Simulation summary

Al-site Au in TiAlN2 (I41/amd, No. 141) (ordered phase of the alloy) was studied in DFT (r2SCAN), where its Bader charge on Au equals 0.29 e, its Au site moment, m(Au) equals 0.0 μ_B, its Ω_rel equals 10.7 Å^3, its shortest gold-nitrogen distance equals 2.14 Å and its shortest gold-titanium distance equals 2.73 Å.